Formula  Space group  Theory  ΔE_hull [meV/atom]  Cohesive energy of the solid [eV per atom]  Calculated density [g cm⁻³]  Formation energy with SOC [eV per atom]
GaSbO3  Pcca  r2SCAN  66  4.46  5.94  -1.674